When trigonal LaGdSi2I2 (P3m1) is calculated with r²SCAN+rVV10, the heat of formation is -1.2 eV per atom.